| compound | symmetry | system | functional | lowest zone-center optical phonon frequency (negative if imaginary) [1/cm] |
|---|---|---|---|---|
| cubic GeNi2Zn | Fm-3m | at 1.5 GPa | r2SCAN | 152.5 |